{"formula": "a regular Si-N bond near the interface of nitrided SiO2 on the polar faces of 4H-SiC", "case": "0.3 Å into the amorphous SiO2 from interface 1, the Si face, (0001), of 4H-SiC against nitrided SiO2, total charge 0, reaction: Si-N + NH3 → Si-NH2 + H-N", "xc": "r2SCAN+rVV10", "remark": "one path at one site in one model; not checked against measurements", "energy of reaction (final minus initial state) [eV]": 2.17}
{"formula": "O vacancy near the interface of SiO₂ on Si₀.₇₅Ge₀.₂₅(001) at the in-plane lattice constant of Si", "case": "0.1 Å into the amorphous SiO2 from interface 1, total charge +1, reaction: Si-H-Si → Si-Si + H on a nearby anion", "xc": "hybrid DFT (HSE06)", "remark": "one path at one site in one model; not checked against measurements", "energy of reaction (final minus initial state) [eV]": 0.72}